[r2SCAN] Cu2ZnPbS2Se2 (Fmm2, No. 42): volume per atom = 22.2 Å3/atom
[PET-OMat-S (machine-learned potential)] intermetallic Pd2AuIn (P4/mmm, No. 123): volume per atom = 17.1 Å3/atom